DFT results

We ran HSE06 on r2SCAN+rVV10 geometries on an M-phase (P21/c) ZrO2 (100) film with 6 layers of metal ions and vacuum on both sides (surface loading of 2 HCl for every 28 Å² of each face) (remark: not checked against measurements) and found that its surface energy (mean of both faces, relative to the crystal and free HCl at 0 K) is -0.11 J/m², its energy relative to the bulk monoclinic (P21/c) phase and free HCl at 0 K is -31.4 meV per cation and its energy change from the bare film (per HCl taken up, negative if favorable) is -1.498 eV.
We ran r2SCAN+rVV10 on a suspended 6-cation-layer-thick TiO2 membrane cut parallel to the (112) plane of anatase (I41/amd) (1 substitutional (NH)_O per 29 Å² of each surface) (remark: not checked against measurements) and found that its surface energy (mean of both faces, relative to the crystal and free NH3 and H2O at 0 K) is 1.78 J/m² and its energy change from the bare film (per O replaced by NH, taking up NH3 and giving off H2O, negative if favorable) is 1.098 eV.
When a freestanding MgO thin film with (110) surfaces and 10 cation layers derived from the Fm-3m rocksalt structure (2×2 cell, with 1 × (3 O replaced by 2 N) on each face per 50 Å² cell) is calculated with r2SCAN on r2SCAN+rVV10 geometries (remark: not checked against measurements), the surface energy (mean of both faces, relative to the crystal and free NH3 and H2O at 0 K) is 5.10 J/m², the energy relative to the bulk rock salt (Fm-3m) phase and free NH3 and H2O at 0 K is 789.5 meV per cation, the energy change from the bare film (per 3 O replaced by 2 N, taking up NH3 and giving off H2O, negative if favorable) is 7.996 eV and the magnitude of the difference between its faces' vacuum levels is 0.01 eV.
When an M-phase (P21/c) Hf0.5Zr0.5O2 (-101) film with 8 layers of metal ions and vacuum on both sides (Hf and Zr ordered on alternate planes, 1 peroxide-forming O added to each side of the 35 Å² slab cell) is calculated with HSE06 on r2SCAN+rVV10 geometries (remark: not checked against measurements), the surface energy (mean of both faces, relative to the crystal and free O2 at 0 K) is 1.48 J/m², the energy relative to the bulk monoclinic (P21/c) phase and free O2 at 0 K is 404.3 meV per cation, the energy change from the bare film (per O added as a peroxide, taking up O2, negative if favorable) is 0.149 eV, the magnitude of the difference between its faces' vacuum levels is 1.26 eV and the change in ionisation energy from the bare film (from the bulk band edge, mean of both faces) is 1.09 eV.
We ran HSE06 on r2SCAN+rVV10 geometries on a substrate-free ultrathin HfO2 film (polar orthorhombic Pmn21 parent phase, (010) orientation, 8 cation layers) (indices defined for lattice constants 3.4, 5.1, 3.8 Å, nothing adsorbed) (remark: not checked against measurements; it may have no barrier to the lower form; only metastable) and found that its surface energy (mean of both faces) is 0.80 J/m², its energy relative to the bulk monoclinic (P21/c) phase is 296.3 meV per cation and its magnitude of the difference between its faces' vacuum levels is 0.00 eV.
When the (433) surface of Mo in Im-3m (unreconstructed, vicinal to (211)) is calculated with LDA on rescaled PBEsol geometries (remark: not checked against measurements), the surface energy is 3.50 J/m². In experiments on Mo (Im-3m), the mean surface energy is 1.96 J/m² (at melting point).
When free-standing α-Ga2O3 in the corundum structure (R-3c, (01-12) slab, thickness = 10 cation layers) (indices defined for lattice constants 5.0, 5.0, 13.4 Å, nothing adsorbed) is calculated with PBEsol on r2SCAN+rVV10 geometries (remark: not checked against measurements), the surface energy (mean of both faces) is 1.39 J/m², the energy relative to the bulk β (C2/m) phase is 255.9 meV per cation, the energy of the crystal that it was cut from relative to the bulk β (C2/m) phase is 24.7 meV per cation and the magnitude of the difference between its faces' vacuum levels is 0.00 eV.
We ran DFT (PBEsol) on the (2 2 3) surface plane of Ir in Fm-3m (off-cut from (111), not reconstructed) (remark: not checked against measurements) and found that its surface energy is 3.00 J/m².